orthorhombic Al₄CO₄(110) on hexagonal MoTe₂(0001)
functional: r2SCAN+rVV10
work of separation: 0.285 J/m²
shortest distance across: 2.82 Å
interface dipole: 0.518 eV

Pnma PbBr2(100) on Fm-3m SrSe(100)
functional: r2SCAN+rVV10
work of separation: 0.584 J/m²
shortest distance across: 2.85 Å
interface dipole: 1.93 eV

tetragonal Hf₃Si₂(100) on cubic NbN(100)
functional: r2SCAN+rVV10
work of separation: 2.86 J/m²
shortest distance across: 2.12 Å
contact potential: 0.523 eV

tetragonal ZnIn₂Se₄(100) on orthorhombic BaTiO₃(100)
functional: r2SCAN+rVV10
work of separation: 0.306 J/m²
shortest distance across: 2.81 Å
interface dipole: -0.518 eV

Pm-3m SrTiO3(100) on Pnma CaSnO3(010)
functional: r2SCAN+rVV10
work of separation: 2.93 J/m²
shortest distance across: 1.93 Å
interface dipole: 1.65 eV

Pnnm RuAs2(010) on Pn-3m Cu2O(111)
functional: r2SCAN+rVV10
work of separation: 1.71 J/m²
shortest distance across: 2.30 Å
interface dipole: 0.216 eV

cubic InTe(100) on tetragonal BAsO₄(100)
functional: r2SCAN+rVV10
remark: this method failed a lab check: work of separation
work of separation: 0.232 J/m²

tetragonal ZrS(001) on cubic TaN(100)
functional: r2SCAN+rVV10
work of separation: 0.911 J/m²
shortest distance across: 2.62 Å
contact potential: 0.439 eV

trigonal Te(101̄0) on cubic Ge(100)
functional: r2SCAN+rVV10
work of separation: 0.776 J/m²
shortest distance across: 2.61 Å
interface dipole: -0.136 eV

monoclinic InNbO₄(110) on cubic PbSe(110)
functional: r2SCAN+rVV10
work of separation: 0.655 J/m²
shortest distance across: 2.32 Å
interface dipole: 0.104 eV

W(110) [Im3̄m] on cubic CaSe(100), lattice match 2
functional: r2SCAN+rVV10
remark: this method failed a lab check: work of separation
work of separation: 1.29 J/m²

trigonal BaMg₂As₂(101̄1) on orthorhombic Ba₂PdF₆(111)
functional: r2SCAN+rVV10
work of separation: 0.629 J/m²
shortest distance across: 1.90 Å
interface dipole: 1.32 eV

TaN(101̄1) [P6̄m2] on orthorhombic TiB(101), lattice match 3
functional: r2SCAN+rVV10
work of separation: 4.26 J/m²
shortest distance across: 2.27 Å
contact potential: 0.0253 eV

hexagonal Mg(0001) on cubic BP(111)A, lattice match 3
functional: r2SCAN+rVV10
remark: this method failed a lab check: work of separation
work of separation: 2.15 J/m²

cubic Au(110) on hexagonal CdS(101̄0)
functional: r2SCAN+rVV10
remark: this method failed a lab check: work of separation
work of separation: 1.08 J/m²

Cmcm NiB(010) on I4/mcm Hf2Ge(211)
functional: r2SCAN+rVV10
work of separation: 3.31 J/m²
shortest distance across: 2.18 Å
contact potential: 0.867 eV

tetragonal IrO₂(110) on rhombohedral GeSb₂Te₄(0001)
functional: r2SCAN+rVV10
remark: this method failed a lab check: work of separation
work of separation: 0.886 J/m²

hexagonal InGaO₃(101̄2) on cubic PbTe(110), lattice match 2
functional: r2SCAN+rVV10
work of separation: 0.892 J/m²
shortest distance across: 2.29 Å
interface dipole: 1.10 eV

hexagonal C(0001) on cubic CoSi₂(111)
functional: r2SCAN+rVV10
work of separation: 0.381 J/m²
shortest distance across: 3.72 Å
contact potential: -0.920 eV

HfO₂(100) [Pca2₁] on cubic ScN(100)
functional: r2SCAN+rVV10
work of separation: 1.89 J/m²
shortest distance across: 2.04 Å
interface dipole: 1.90 eV

cubic BaSnO₃(110) on cubic BAs(110)
functional: r2SCAN+rVV10
work of separation: 2.23 J/m²
shortest distance across: 1.40 Å
interface dipole: -0.389 eV

hexagonal Zr(101̄0) on orthorhombic Ag₂BaSnS₄(010)
functional: r2SCAN+rVV10
remark: this method failed a lab check: work of separation
work of separation: 2.88 J/m²

trigonal CaMg₂N₂(0001) on cubic CsH(100)
functional: r2SCAN+rVV10
work of separation: 0.327 J/m²
shortest distance across: 2.20 Å
interface dipole: 1.79 eV

Cmce KO(110) on F-43m GaAs(110)
functional: r2SCAN+rVV10
work of separation: 0.467 J/m²
shortest distance across: 1.93 Å
interface dipole: -2.12 eV